Computed values

## nitratine (NaNO3) (R-3c), +2.25% shear strain between [0001] and [11-20]
PET-OMAD-S+D3(BJ) (machine-learned potential) results
strain energy per atom: 0.332 meV/atom
τ: 0.398 GPa

## Na2CaNI (P4/mmm), -3% uniaxial strain along [100]
PBE0+D4 results
remark: doubtful: it includes the strain energy of another functional's geometry
strain energy per atom: -1.207 meV/atom

## β-bismuth monoiodide, +3% uniaxial strain along [100], other dimensions held
LDA results
strain energy per atom: 2.398 meV/atom
uniaxial normal stress (compression negative): 0.620 GPa

## GeSi7C8 (#156), -1.5% uniaxial strain along [0001]
PET-OMAD-S (machine-learned potential) results
strain energy per atom: 3.762 meV/atom
uniaxial normal stress (compression negative): -7.660 GPa